Simulation summary

| compound | symmetry | case | functional | remark | substitution energy [eV] |
|---|---|---|---|---|---|
| Zn2SrO3 | Immm | mercury substitutional on zinc, site fraction 1/18 | SevenNet-l3i5+D3(BJ) (machine-learned potential) | - | 3.07 |
| ordered SnS0.25Se1.75 | - | bismuth substitutional on selenium (site 7 of 7) in a sheet, site fraction 1/21 | r2SCAN+rVV10 | doubtful | 1.86 |
| Co3Si | P6_3/mmc | indium substitutional on cobalt, site fraction 1/18 | vdW-DF-cx | doubtful: it includes the strain energy of another functional's geometry | 2.42 |
| PtLaAs | P-6m2 | barium substitutional on lanthanum, site fraction 1/12 | PET-MAD-S 1.6 (machine-learned potential) | - | 1.12 |
| Nb4TiC4 | I4/m | oxygen substitutional on carbon, site fraction 1/16 | SevenNet-l3i5 (machine-learned potential) | - | -1.38 |
| Mg2Cd4Se5Te | P1 | As substituting for Se (site 5 of 5), 1 in 20 | r²SCAN | - | 2.50 |
| ZnHf4N2S | P-6m2 | oxygen substitutional on nitrogen, site fraction 1/8 | GGA-PBEsol | - | -0.53 |
| Pt2PuSi2 | Cmme | aluminum substitutional on silicon (4-fold site), site fraction 1/12 | PET-OMat-S (machine-learned potential) | not the ground state | -0.21 |
| B2 AlPd | - | gallium substitutional on aluminum, site fraction 1/16 | optB88-vdW | doubtful: it includes the strain energy of another functional's geometry | 0.73 |
| MgRuNi2C | P4/mmm | Co substituting for Ru, 1 in 6 | r2SCAN+rVV10 | - | 0.35 |
| Ta2PbBaO6 | Cmmm | nitrogen substitutional on oxygen (6-fold site), site fraction 1/18 | vdW-DF2 | - | 2.41 |
| AlGa5PSb5 | P1 | selenium substitutional on antimony (site 5 of 5), site fraction 1/10 | HSE | doubtful: it includes the strain energy of another functional's geometry | -0.12 |
| Al6CuNi3Pt2 | Cm | silver substitutional on platinum (next to 8 Al, 1 Cu, 4 Ni and 1 Pt), site fraction 1/6 | r²SCAN | - | 2.37 |
| chalcopyrite MgSiP2 | - | hafnium substitutional on magnesium, site fraction 1/10 | SOGGA | - | 1.59 |
| WC-type NbN | - | copper substitutional on niobium, site fraction 1/18 | HSE | - | 4.50 |
| MoVSb4 | Cm | tungsten substitutional on molybdenum, site fraction 1/6 | r2SCAN+SOC | doubtful: it includes the strain energy of another functional's geometry | 0.78 |
| RbPS3 | Immm | arsenic substitutional on phosphorus, site fraction 1/8 | GGA-PBEsol | - | 1.18 |
| MgAg2Sn | P4/mmm | Al substituting for Sn, 1 in 8 | r²SCAN | - | 0.03 |
| Al4Pt3Rh | R3 | zinc substitutional on platinum, site fraction 1/12 | optB88-vdW | doubtful: it includes the strain energy of another functional's geometry | 1.19 |
| V4Au2CN | P-3m1 | O substituting for C, 1 in 4 | HSE | - | -1.48 |
| Au2Ti | I4/mmm | hafnium substitutional on titanium, site fraction 1/9 | r²SCAN | - | -0.39 |
| epsilon-GaSe | - | indium substitutional on selenium (site 2 of 2), site fraction 1/16 | r2SCAN+D3(BJ) | doubtful | 3.36 |
| InZrTe | P4/nmm | iodine substitutional on tellurium, site fraction 1/8 | HSE | - | 0.55 |
| Sn3Ge2Si2 | P1 | As substituting for Si (next to 3 Ge and 1 Si), 1 in 8 | GAM | doubtful | 0.06 |
| BiZnSrF | P4/nmm | tin substitutional on bismuth, site fraction 1/8 | SevenNet-l3i5 (machine-learned potential) | - | -0.33 |
| Ag3PS4 | Pmn21 | V substituting for P, 1 in 4 | GGA-PBEsol | - | -1.45 |
| GaPt3Ba2 | Pmm2 | silicon substitutional on gallium, site fraction 1/4 | r2SCAN+SOC | doubtful: it includes the strain energy of another functional's geometry | -0.28 |
| In7GaAsSb7 | Cm | S substituting for Sb (site 1 of 7), 1 in 21 | r²SCAN | doubtful | -0.39 |
| Mo2V2S5Te3 | Cm | Sb substituting for Te (site 3 of 3), 1 in 6 | r2SCAN+D3(BJ) | - | 0.55 |
| Hf6NiSi2 | P-62m | Al substituting for Si, 1 in 6 | PET-MAD-S 1.6 (machine-learned potential) | - | 1.06 |
| FeIrCaGe2 | I-4m2 | ruthenium substitutional on iron, site fraction 1/5 | PET-OMat-S (machine-learned potential) | - | -0.56 |
| Sn2AuLa5 | Pbam | germanium substitutional on tin, site fraction 1/8 | GGA-PBEsol | - | 0.11 |